Computed values

| Crystal | Space group | Method | Result |
|---|---|---|---|
| C11H9NO2Se | P-1 | r²SCAN+rVV10 | avg. Bader charge (C) 0.04 e; avg. Bader charge (H) 0.10 e; avg. Bader charge (O) -1.06 e; avg. Bader charge (N) -1.30 e; avg. Bader charge (Se) 2.06 e |
| YAg2In | P63/mmc | r²SCAN | avg. Bader charge (Y) 1.72 e; avg. Bader charge (Ag) -0.83 e; avg. Bader charge (In) -0.05 e |
| Zr4FeCoAs2 | Pm | r²SCAN | avg. Bader charge (Zr) 1.44 e; avg. Bader charge (Fe) -1.20 e; avg. Bader charge (Co) -1.44 e; avg. Bader charge (As) -1.55 e |
| DyH2I | R-3m | r²SCAN+rVV10 | avg. Bader charge (Dy) 1.87 e; avg. Bader charge (H) -0.64 e; avg. Bader charge (I) -0.59 e |
| ScCo6Ga6 | Immm | r²SCAN | avg. Bader charge (Sc) 1.57 e; avg. Bader charge (Co) -0.23 e; avg. Bader charge (Ga) -0.04 e |
| MgIn5Se8 | F-43m | r²SCAN+rVV10 | avg. Bader charge (Mg) 1.65 e; avg. Bader charge (In) 1.19 e; avg. Bader charge (Se) -0.95 e |
| Tm2YbS4 | Pnma | r²SCAN | avg. Bader charge (Tm) 1.96 e; avg. Bader charge (Yb) 1.61 e; avg. Bader charge (S) -1.38 e |
| Ca2GaAl | Cmcm | r²SCAN | avg. Bader charge (Ca) 1.26 e; avg. Bader charge (Ga) -1.94 e; avg. Bader charge (Al) -0.58 e |
| La2Pd9Ga | Cmmm | r²SCAN | avg. Bader charge (La) 1.69 e; avg. Bader charge (Pd) -0.43 e; avg. Bader charge (Ga) 0.45 e |
| Rb3PuO4(OH)2·H2O | P21/c | r²SCAN+U | avg. Bader charge (Rb) 0.88 e; avg. Bader charge (Pu) 2.74 e; avg. Bader charge (O) -1.11 e; avg. Bader charge (H) 0.59 e |
| Ta2TeSe2 | P2_1/m | r²SCAN | avg. Bader charge (Ta) 1.30 e; avg. Bader charge (Te) -0.82 e; avg. Bader charge (Se) -0.88 e |
| Pd5Zn | R32 | r²SCAN | avg. Bader charge (Pd) -0.12 e; avg. Bader charge (Zn) 0.59 e |